Calculations on K2SiP2 in Ibam with HSE06 yield a calculated min. direct gap of 2.55 eV and a calculated band gap with SOC of 1.98 eV. Calculations on orthorhombic CaMgPtGa2 in Imm2, No. 44 with r2SCAN yield a real permittivity ε′ at 633 nm of -8.4 and an ε_2 at 633 nm of 16. With r2SCAN+rVV10, we obtain for MnPS4 in C2/m a G-modulus of 33.3 GPa, a Young's modulus of 79.9 GPa, a Poisson's coefficient ν of 0.20, a crystallographic density D_x of 3.31 g/cm^3, a modulus of hydrostatic compression of 29.4 GPa and an elastic anisotropy index Aᵁ of 7.9. Calculations on trigonal Rb3Li(SeO3)2 in P-3m1, No. 164 with r2SCAN yield a V_zz at the Li nucleus of 0.00 ×10²¹ V/m², a V_zz at the Se nucleus of -32.0 ×10²¹ V/m², an asymmetry parameter of the electric field gradient at Se of 0.00, a V_zz at the O nucleus of 14.1 ×10²¹ V/m², an asymmetry parameter of the electric field gradient at O of 0.07 and an O quadrupolar coupling constant C_Q (absolute value) of 8.75 MHz.